* gaseous PEt, name: ethylphosphorus: ωB97X-D3(BJ) Hirshfeld charge of the phosphorus atom 0.03 e, Hirshfeld partial charge on the ethyl (Et) ligand -0.03 e, Hirshfeld spin population ρ<sub>spin</sub>(P) 1.79, net Hirshfeld spin population (α − β) on CH2CH3 0.21